Simulation summary

DD-RSH-CAM run on Al4Sb3As in P-43m, No. 215, C at an interstitial site (C(i)), ordered alloy finished: minimum C–Al interatomic distance in charge state +1 = 1.95 Å, minimum C–Al interatomic distance in charge state 0 = 1.92 Å, minimum C–Al interatomic distance in charge state -1 = 1.98 Å, minimum C–Al interatomic distance in charge state -2 = 1.94 Å